According to r2SCAN with HSE06's shift, amorphous B45Si32P23 oxide (remark: a learned potential made the glass) has a calculated E_g (Tauc) of 7.67 eV and a n(633 nm) of 1.469. At the r2SCAN+rVV10 level, non-crystalline La0.51Al0.49O1.225N0.183 (remark: a learned potential made the glass) shows a density of 5.042 g/cc, an elastic modulus of 95.5 GPa, an average coordination number of the cations of 5.47, an average bond length of 2.244 Å and a formation energy per atom (E_form) of -3.22 eV atom⁻¹.